Calculated properties

crystal & symmetry & case & method & result & experiment \\
\hline
TaCsS₃ & P6₃mc, No. 186 & start: r²SCAN & G0W0@r2SCAN & smallest vertical quasi-particle gap at the G₀W₀ level with an r²SCAN reference 1.50 eV; G₀W₀/r²SCAN gap difference E_g(direct) − E_g(fundamental) 0.00 eV & - \\
CaKCl₃ & R3c, No. 161 & - & r2SCAN+rVV10 & crystal density 2.13 g/cm3; ΔE vs. competing phases 23 meV/atom; cohesive energy E_c 4.03 eV per atom & CaKCl3 (chlorocalcite, Pnma): density = 2.155 g/cm³ (X-ray cell) \\
CrMnSe₂Br & Pnma, No. 62 & - & DFT (r2SCAN) & crystal density 5.06 g/cm3; ΔE vs. competing phases 83 meV/atom; cohesive energy E_c 3.54 eV per atom & - \\
TaZrSi & I4/mmm, No. 139 & - & DFT (PBE) & total magnetic moment per atom 0.00 μB/atom & - \\